Within HSE06, SrSc3Zn2 (P4/mmm) (remark: doubtful: it includes the strain energy of another functional's geometry) is found to have a heat of formation of -0.10 eV atom⁻¹.

HfNb2Mo (P4/mmm, No. 123) was studied in PBEsol, where its D(E) averaged from about 0.2 eV below to about 0.2 eV above E_F equals 1.197 states/eV per atom, its mean Fermi speed equals 4.267 10⁵ m/s, its isotropic shear modulus μ (Hill approximation) equals 52.14 GPa, its VRH Young's modulus equals 141.9 GPa, its single-crystal elastic constant C11 equals 292.0 GPa and its single-crystal elastic constant C12 equals 114.2 GPa.